Crystal & Case & Functional & Remark & Result \\
\hline
layer of Me-amd* on Ru(10-15) & 1.69 nm² cell, Me-amd: N,N'-dimethylacetamidinate & r2SCAN+rVV10//rev-vdW-DF2 & not checked against measurements & mean formation energy per adsorbate (0.6 per nm², against CH4(g), NH3(g) and H2(g)) 2.23 eV; mean formation energy per adsorbate (1.2 per nm², against CH4(g), NH3(g) and H2(g)) 2.47 eV; mean formation energy per adsorbate (1.8 per nm², against CH4(g), NH3(g) and H2(g)) 2.58 eV; mean formation energy per adsorbate (2.4 per nm², against CH4(g), NH3(g) and H2(g)) 2.70 eV; mean formation energy per adsorbate (3.0 per nm², against CH4(g), NH3(g) and H2(g)) 2.84 eV; mean formation energy per adsorbate (3.5 per nm², against CH4(g), NH3(g) and H2(g)) 3.04 eV \\
w-AlN(0001) capacitor (Ag(110) electrodes, shorted, V = 0) & 8 cation planes thick, fcc Ag strained to fit the film, abrupt single-domain model, at the interface that the polarization points away from & r2SCAN+rVV10 & not checked against measurements; the electrode is strained by up to 7.0%; an electrode reconstructed & distance from the film's outermost cations to the electrode's first plane 2.66 Å; buckling of the electrode's first plane 0.28 Å; Bader charge of the nearer half of the electrode 2.80 e/nm²; mean Bader charge of the film's outermost N -2.09 e; greatest height of the film's N beyond its outermost cations 0.57 Å \\
180° domain wall parallel to (10-10) in ZnS (wurtzite, P6_3mc) & zigzag IDB*, +4% biaxial strain in the c-plane & r2SCAN+rVV10 & not checked against measurements; small changes of the gap are unreliable & calculated band gap (of a single domain, on the supercell's k-mesh) 2.5 eV; calculated band gap (with the walls, on the supercell's k-mesh) 2.4 eV; valence band edge relative to a single domain's 0.02 eV; conduction band edge relative to a single domain's 0.00 eV \\
dissociation of adsorbed Al(N(CH3)2)2F into adsorbed Al(N(CH3)2)F and N(CH3)2 on Al-terminated RuAl(100) & - & r2SCAN+rVV10//rev-vdW-DF2 & this method puts whole depositions too far uphill & reaction energy (each species adsorbed separately) 1.45 eV \\